Computed values

- Zr-doped 180° (010) domain wall (Zr on the Hf site) in the polar orthorhombic Pca2_1 phase of Hf0.5Zr0.5O2, with the tetragonal pattern kept and the polar layers in register, cations ordered in planes that alternate along c, at -2% biaxial strain across the polar axis, charge 0, defect at (0, 0, 0) of the non-polar parent's cell, one defect per 53 Å² of wall, wall moving with oxygen staying in its cation tetrahedron: LDA on r2SCAN+rVV10 geometries (remark: not checked against measurements) overall migration barrier of the domain wall past the defect in the easier direction 0.283 eV, overall energy barrier for the domain wall to pass the defect, harder direction 0.291 eV